- tetragonal Sn5Ge4Si in I-4, #82: GGA-PBEsol volume 28.3 Å^3/atom
- tetragonal Cd3Pt4Ag in I4/mmm, #139: PET-OMAD-S (machine-learned potential) (remark: without LO-TO splitting) highest Γ-point phonon frequency 184 cm-1